DFT results

formula; case; method; remark; result
NH(ads) on Mo(110); -; rev-vdW-DF2; -; "net Bader charge on the adsorbate -0.93 e; work function change on adsorption (one adsorbate per 1.12 nm²) -0.23 eV; highest harmonic wavenumber of the adsorbate 3360 cm-1"
InMe3 adsorbed on bare cubic TaN(100), distorted; intact molecule, surface coverage 0.65 nm^-2; r²SCAN+rVV10; "the thin slab distorts; the surface is metastable, as it has a lower form; at best metastable, as a reacted form is lower in r2SCAN+rVV10"; "net Bader charge on the adsorbate -0.07 e; work function change on adsorption -0.22 eV"
3-hexyne adsorbed on 4H-SiC(0001), with one OH on each top Si atom; intact molecule, surface coverage 1.02 nm^-2; r²SCAN+rVV10; an idealized termination; "net Bader charge on the adsorbate 0.02 e; vacuum level shift on adsorption -0.09 eV"
H adatom on amorphous HfO2 with 6.7 OH/nm²; areal density of adsorbates: 0.84 nm⁻²; r²SCAN+rVV10; one small patch, and a learned potential made the glass; "net Bader charge on the adsorbate 0.58 e; vacuum level shift on adsorption -0.20 eV; magnitude of the adsorbate's Hirshfeld spin moment 0.00 μB"
adsorbed HBr on alpha-quartz SiO2(0001), 9.7 geminal SiOH/nm²; intact molecule, surface coverage 0.70 nm^-2; r²SCAN+rVV10; -; "net Bader charge on the adsorbate 0.00 e; vacuum level shift on adsorption 0.07 eV"
CH3C(N)NC on the mixed aluminum/cobalt-terminated CoAl (110) surface; -; rev-vdW-DF2; the program warned about an electronic state; "net Bader charge on the adsorbate -1.63 e; work function change on adsorption (one adsorbate per 0.91 nm²) -0.35 eV; highest harmonic wavenumber of the adsorbate 3051 cm-1"
O2 on the 0.5 ML threefold-O (2×1) precovered W(110) surface; intact molecule, surface coverage 0.88 nm^-2; r²SCAN+rVV10; "a lower site may have been missed; at best metastable, as a reacted form is lower in r2SCAN+rVV10"; "net Bader charge on the adsorbate -1.15 e; work function change on adsorption 0.37 eV; magnitude of the adsorbate's Hirshfeld spin moment 0.00 μB"
NO on β-Si3N4(0001) with surface coverages of 6.0 NH2/nm² and 6.0 NH/nm²; intact molecule, surface coverage 0.67 nm^-2; r²SCAN+rVV10; -; "net Bader charge on the adsorbate -0.11 e; vacuum level shift on adsorption 0.15 eV; magnitude of the adsorbate's Hirshfeld spin moment 0.97 μB"
SiH2Cl on the mixed silicon/titanium-terminated Ti5Si3 (0001) surface; -; rev-vdW-DF2; the program warned about an electronic state; "net Bader charge on the adsorbate -0.79 e; work function change on adsorption (one adsorbate per 1.44 nm²) 0.01 eV; highest harmonic wavenumber of the adsorbate 1869 cm-1"
RhOCp adsorbed on Rh(211); -; rev-vdW-DF2; a bond is so stretched that an adsorbate may be little more than its pieces; "net Bader charge on the adsorbate -0.69 e; work function change on adsorption (one adsorbate per 1.07 nm²) -0.53 eV; highest harmonic wavenumber of the adsorbate 3110 cm-1"
CHC(O)CHCO adsorbed on Ru(10-11); -; rev-vdW-DF2; -; "net Bader charge on the adsorbate -1.42 e; work function change on adsorption (one adsorbate per 0.93 nm²) -0.26 eV; highest harmonic wavenumber of the adsorbate 3063 cm-1"
pyrrole adsorbed on Si(100)-(2×1), with one H on each dimer atom; intact molecule, surface coverage 0.85 nm^-2; r²SCAN+rVV10; -; "net Bader charge on the adsorbate 0.02 e; vacuum level shift on adsorption 0.04 eV"
Zr(OiPr)4 adsorbed on hydroxylated α-Al2O3(0001), with 15.3 bridging OH per nm²; intact molecule, surface coverage 0.73 nm^-2; r²SCAN+rVV10; -; "net Bader charge on the adsorbate 0.01 e; vacuum level shift on adsorption -0.16 eV"
CF3COOH adsorbed on Co(0001), with a full layer of H in fcc hollows; coverage 1.19 per nm², intact; r²SCAN+rVV10; at best metastable, as a reacted form is lower in r2SCAN+rVV10; "net Bader charge on the adsorbate -0.04 e; work function change on adsorption 0.13 eV; magnitude of the adsorbate's Hirshfeld spin moment 0.00 μB"
atomic Cl adsorbed on bare wurtzite ZnO(10-10); coverage 0.75 per nm²; r²SCAN+rVV10; "a self-trapped state could be lower; the gap nearly closes, so it's sensitive to the cell and method"; "net Bader charge on the adsorbate -0.62 e; vacuum level shift on adsorption 0.44 eV; magnitude of the adsorbate's Hirshfeld spin moment 0.00 μB"
NH2 on F-precovered Ir(111) (9.7 F/nm²); surface cell area 1.03 nm²; rev-vdW-DF2; -; "net Bader charge on the adsorbate -0.07 e; work function change on adsorption -0.48 eV; highest harmonic wavenumber of the adsorbate 3390 cm-1"